Ca₂Pt₇AlP₃ in I-4m2, no. 119 by phonons alone in r2SCAN, at 300 K → mean free path of electrons at 300 K in r2SCAN 4.3 nm
CaAg₅P in I4/mmm, no. 139 by phonons alone in r2SCAN, at 300 K → mean free path of electrons at 300 K in r2SCAN 13.8 nm
CaRhIn₅ in P4/mmm, no. 123 by phonons alone in r2SCAN, at 300 K → mean free path of electrons at 300 K in r2SCAN 11.4 nm
Y4AsSe3 in I4/mmm by phonons alone in r2SCAN, at 300 K → mean free path of electrons at 300 K in r2SCAN 6.0 nm
SrNiCuAs₂ in I-4m2, no. 119 by phonons alone in r2SCAN, at 300 K → mean free path of electrons at 300 K in r2SCAN 5.0 nm
RbIn₄ in I4/mmm, no. 139 by phonons alone in r2SCAN, at 300 K → mean free path of electrons at 300 K in r2SCAN 9.9 nm
hafnium monosilicide in Cmcm, no. 63 by phonons alone in r2SCAN, at 300 K → mean free path of electrons at 300 K in r2SCAN 20.1 nm
ZrTaTcOs in F-43m by phonons alone in r2SCAN, at 300 K → mean free path of electrons at 300 K in r2SCAN 50.2 nm
TiNbS2 in P-6m2 by phonons alone in r2SCAN, at 300 K → mean free path of electrons at 300 K in r2SCAN 6.1 nm
LiIn₂ in P-3m1, no. 164 by phonons alone in r2SCAN, at 300 K → mean free path of electrons at 300 K in r2SCAN 8.6 nm
UIr₃ in Pm-3m, no. 221 by phonons alone in r2SCAN, at 300 K → mean free path of electrons at 300 K in r2SCAN 4.4 nm
CaPd₃Tl₂ in P6mm, no. 183 by phonons alone in r2SCAN, at 300 K → mean free path of electrons at 300 K in r2SCAN 21.8 nm
LiRu₃Al₄ in Pmmm, no. 47 by phonons alone in r2SCAN, at 300 K → mean free path of electrons at 300 K in r2SCAN 11.7 nm
HfTiInC in P6₃mc, no. 186 by phonons alone in r2SCAN, at 300 K → mean free path of electrons at 300 K in r2SCAN 16.9 nm
NiPtBe₂ in Fm-3m, no. 225 by phonons alone in r2SCAN, at 300 K → mean free path of electrons at 300 K in r2SCAN 22.3 nm
Ti₂NbB₄ in Immm, no. 71 by phonons alone in r2SCAN, at 300 K → mean free path of electrons at 300 K in r2SCAN 12.4 nm